First-principles data

AlCl* dissociation to Al* and Cl* on the Mo(110) surface by harmonic transition-state theory on r²SCAN+rVV10//rev-vdW-DF2 (remark: the same calculation in rev-vdW-DF2 missed its lab check on barriers) → log10(k_1/s⁻¹), forward step, T = 200 °C 8.6, log10(k_1/s⁻¹), forward step, T = 300 °C 9.2, log10(k_1/s⁻¹), forward step, T = 400 °C 9.6, log10 k_b (s⁻¹ per site, unit coverages) at 300 °C 7.0, reactive sticking coefficient at 300 °C (log10) 0.0
N on O's site in amorphous InGaZnO4 of low density (5.24 g/cm³), at an O site originally bonded to Ga at 1.84 Å, Ga at 1.84 Å, Zn at 2.04 Å by DD-PBE0 (remark: a learned potential made the glass; not checked against measurements, and a related check on crystals missed; a single hole may be bound too weakly; one site in one model) → effective electron correlation energy (U) 0.75 eV
Si(100)-(2×1), with one H on each dimer atom, reaction Si-H* + Hf(NMe2)4 → Si-Hf(NMe2)3* + HNMe2 (Hf(NMe2)4 = tetrakis(dimethylamido)hafnium) at a full inhibitor layer of butylphosphonic acid (bound by BuPO3H2 + H* → PC4H10O3* + H2; 5.1 per nm²), less one molecule per cell,, 1.18 nm² cell by rev-vdW-DF2//r²SCAN+rVV10 (remark: not checked against measurements; a structure isn't fully relaxed; a surface atom is drawn up, over an unknown barrier; from a constrained structure, not a true saddle; its electronic state is in doubt; other bonds change too) → apparent barrier (transition state vs. separated reactants) 6.21 eV, energy barrier with respect to the adsorbed state 6.82 eV
F/a-Al2O3 at 7.2 F atoms nm⁻², N atom (bonded to 2 H and N) of intact adsorbed N2H4, coverage 0.90 per nm² by r²SCAN ΔSCF on r²SCAN+rVV10 geometries (remark: not checked against measurements; one small patch, and a learned potential made the glass; the surface is metastable, as it has a lower form) → BE(N 1s) − BE(N 1s, N bonded to 2 H and N in N2H4 gas) 1.26 eV, initial-state N 1s CLS vs. N with 2 H and one N as nearest neighbors in N2H4 vapor 2.20 eV, final-state contribution to the N 1s core-level shift relative to N bonded to 2 H and N in gas-phase N2H4 -0.94 eV
near-surface diffusion of F away from the bulk in Al/Rh-terminated RhAl(110), 1.3 F atoms/nm², from its most stable site 2.15 to 4.3 Å deep to that on the surface by RPBE + harmonic transition-state theory on rescaled rev-vdW-DF2 geometries and vibrations (remark: not checked against measurements) → log₁₀[k(200 °C)/s⁻¹] 9.4, log₁₀[k(300 °C)/s⁻¹] 10.0, log₁₀[k(400 °C)/s⁻¹] 10.4
monoclinic ZrO2 in P21/c, Cr_Zr, net spin 2 μB at charge 0 and 3 μB at charge -1 by r²SCAN + one-dimensional multiphonon theory with HSE06 coupling (remark: the host also self-traps holes; from an extrapolated curve; near or past the s-wave limit, so it only shows fast capture; depends on where the coupling is taken; such values missed their lab check badly, and real capture can be far faster) → σ_p (direct multiphonon, 300 K, q = -1) 2.1e-14 cm²
Rh(chd) adsorbed on Rh(211), chd: 1,3-cyclohexadiene by optB88-vdW//rev-vdW-DF2 (remark: the same calculation in rev-vdW-DF2 missed its lab check) → E_form (ref. Rh(s), CH4(g), H2(g)) 4.05 eV
clean Ru(0001) surface, HfCl4 adsorbed on a full inhibitor layer of acetic acid (bound by AcOH → C2H3O2* + ½ H2; 7.6 per nm²), less one molecule per cell,, 1.57 nm² cell, gas at 10 Pa by transition-state theory on optB88-vdW//r²SCAN+rVV10 (remark: not checked against measurements; the inhibitors move aside, over an unknown barrier; with estimated vibrations) → log10 of the equilibrium site occupancy (fraction of sites) by the intact molecule at 250 °C, neglecting reactions -3.6